PET-MAD-S 1.6+D3(BJ) (machine-learned potential) run on ordered Sn0.75Si0.25Se2 (P-3m1), -2.25% biaxial strain in the (0001) plane, other dimensions held finished: energy relative to the unstrained cell = 12.64 meV/atom, mean in-plane stress, positive in tension = -3.796 GPa
MACE-MPA-0 (machine-learned potential) run on AgLiNbO6Ta (R3) finished: elastic constant C44 = 39.86 GPa, Poisson's ratio (Hill average) = 0.290, longitudinal speed of sound in a polycrystal = 5.014 km/s, transverse speed of sound in a polycrystal = 2.725 km/s, elastic Debye temperature = 394.9 K
PET-OMat-S+D3(BJ) (machine-learned potential) run on GdO3Y (P3m1), +2% uniaxial strain along [1-100] finished: volume = 13.8 Å³ per atom
DFT-r2SCAN run on ordered InAs0.25Sb0.75 (Amm2) finished: calculated band gap = 0.00 eV